Calculated properties

CCHCHC(C)CCHO* dissociation into CCHCHC(C)C* and HCO* on Ru(0001) by harmonic transition-state theory on RPBE//rev-vdW-DF2 -> decadic logarithm of the forward rate coefficient in s⁻¹ at 200 °C 4.6, decadic logarithm of the forward rate coefficient in s⁻¹ at 300 °C 6.0, decadic logarithm of the forward rate coefficient in s⁻¹ at 400 °C 7.0, log10 of the reverse rate constant in s⁻¹ at 300 °C, per site at unit coverages 7.4
the reaction MoO2Cl2* → MoO2Cl* + Cl* on Mo(110) precovered with 10.7 O per nm², 1.12 nm² cell by harmonic transition-state theory on RPBE//rev-vdW-DF2 (remark: the layer rearranges into a higher form than its reference, and a lower one may exist; an adsorbed state may be short-lived; it may split as it lands; the layer has a lower arrangement that the search missed; the barrier may be far too high, as the path may not begin at the reactant's lowest pose; no saddle was found on the path; may be too fast, as any rise to the separated fragments isn't counted) -> decadic logarithm of the forward rate coefficient in s⁻¹ at 200 °C 0.6, decadic logarithm of the forward rate coefficient in s⁻¹ at 300 °C 2.8, decadic logarithm of the forward rate coefficient in s⁻¹ at 400 °C 4.3